Computed values

r2SCAN gives Ni4ZrP2(001) (P42/mnm) (3.5 Å film) a mean nearest-neighbour distance of 2.255 Å, a slab thickness d between the centres of the outermost atoms of 2.086 Å and a min. internuclear distance of 2.192 Å.
HSE06 gives a neutral Cd vacancy (site 2 of 2) in Cd2HgZnS4 (P1) (32-atom cell) a theoretical max. energy gap near E_F of 1.744 eV and a theoretical highest occupied to lowest unoccupied eigenvalue gap of 0.000 eV.